[DFT (PBEsol)] tetragonal MnCoGe (space group I4mm, no. 107): computed band gap = 0.00 eV